Simulation summary

| Formula | Symmetry | Case | Functional | Total magnetic moment in charge state -2 [Bohr magnetons] | Total magnetic moment in charge state -3 [Bohr magnetons] |
|---|---|---|---|---|---|
| HfO2 | Pca21 | Mg on Hf's site next to Ti on Hf's site | HSE06 | 0 | 1 |